{"formula": "amorphous Si3N4 with 4.3 NH2 and 4.3 NH per nm²", "case": "reaction N-H* + MoO2Br2 → N-MoO2Br* + HBr at a full inhibitor layer of acetic acid (bound by AcOH + NH2* → C2H3O2* + NH3; 4.3 per nm²), less one molecule per cell,, 1.16 nm² cell", "xc": "r²SCAN+rVV10", "remark": "one patch of a glass that a learned potential made; the slab has a lower form", "Bader partial charge on the reacting N atom in the transition-state structure [e]": -1.97, "Bader partial charge on the reacting H atom in the transition-state structure [e]": 0.29, "Bader partial charge on the reacting Mo atom in the transition-state structure [e]": 2.51, "Bader partial charge on the reacting Br atom in the transition-state structure [e]": -0.38}